Computed values

We ran rVV10 on Ga5AlAs2Sb4 in No. 156 and found that its calculated band gap is 0.00 eV.

When SnHf2S2Se4 in C2 is calculated with HSE06, the calculated band gap is 0.79 eV.